We ran harmonic transition-state theory on rev-vdW-DF2 on the reaction RuCp2* → Ru(cyclo[CCHCHCHCH])(Cp)* + H* on Ru(10-15) precovered with 8.9 CO per nm² (1.69 nm² cell) (remark: this method missed its lab check on clean surfaces' barriers; any barrier to entering the layer is left out; may be too fast, as any rise to the separated fragments isn't counted) and found that its log10 of the reactive sticking coefficient at 300 °C, neglecting site blocking by the layer is 0.0.

We ran PBEsol ΔSCF on r²SCAN+rVV10 geometries on an N atom (in C6H20AlN3; bonded to H, 2 C and Al; donating an H bond to O; N-C 1.48 to 1.49 Å, N-Al 1.98 Å) of reacted Al(NMe2)3 (turned into C6H20AlN3 (with H2 from the slab, on O)) on silanol-terminated α-quartz SiO2(0001) slab (geminal SiOH: 9.7 nm⁻²) (θ = 0.70 nm⁻²) (remark: its lab check passed, but had no case like this; other products may be lower) and found that its N 1s core-level binding energy (CLBE, from the surface's pre-adsorption vacuum level, aligned to one measured peak) is 407.10 eV.

We ran r²SCAN on a Ga atom (bonded to 5 O at 1.83 to 2.10 Å) in non-crystalline In–Ga–Zn oxide with [In]:[Ga]:[Zn] = 2:3:1 (defect-free, melt-quenched sample 8) (remark: such values missed their lab check; a learned potential made the glass) and found that its nuclear quadrupole coupling constant C_Q of ⁷¹Ga is -25.7 MHz and its asymmetry parameter of the nuclear quadrupole interaction is 0.56.

When CH2CO* → CH2C* + O* on the Ni/Si-terminated NiSi(010) surface (lattice parameters b < a < c) is calculated with harmonic transition-state theory on RPBE//rev-vdW-DF2, the 200 °C forward rate constant, log10(k/s⁻¹) is -2.0, the 300 °C forward rate constant, log10(k/s⁻¹) is 0.7, the 400 °C forward rate constant, log10(k/s⁻¹) is 2.6, the log10 of the reverse rate constant in s⁻¹ at 300 °C, per site at unit coverages is -6.9 and the log10 of the reaction probability per gas-surface collision at 300 °C is -3.9.